DFT results

crystal  symmetry  case  functional  remark  Fermi contact hyperfine coupling a_iso of ¹⁷O [MHz]  b(¹⁷O) in A∥ = a + 2b [MHz]  ¹⁷O CQ [MHz]  net unpaired spin inside the atomic Voronoi polyhedron [electrons]
alpha-quartz SiO2  P3221  interstitial F atom (F(i)), charge 0, spin 1/2, about C1 symmetry, nucleus: O with 2 Si at 1.68 to 2.04 Å, with the most spin  DD-PBE0 on HSE06 geometries  -  -65.1  -134  -13.9  0.873
ferroelectric orthorhombic HfO2  -  N substitutional on O (N(O)), charge 0, spin 1/2, on the O site with 3 Hf at a mean 2.10 Å, about C1 symmetry, nucleus: O with 3 Hf at 2.03 to 2.14 Å, 2.81 Å from the atom with the most spin  PBEsol on HSE06 geometries  the electron may be partly the host's own  -8.32  -4.71  1.74  0.029